Simulation summary

hydrogenated amorphous silicon, with 10% H (modelled as H12Si108), reaction Si-Si + NH3 → Si-NH2 + H-Si of one molecule with one Si-Si bond, at one 2.48 Å bond picked for a low transition state, with the attacked Si bonded to 1 H and 3 Si, and the leaving Si to 4 Si at angles of 101°, 118° and 126° to the bond, at the transition state by r2SCAN+rVV10 (remark: a learned potential made the glass; the highest of 2 saddles) -> Si(attacked)–Si(leaving) distance 2.93 Å, distance between the attacked Si and the N of the molecule 1.98 Å, distance between the N of the molecule and the transferred H 1.03 Å, d(Si_leaving–H_transferred) 2.94 Å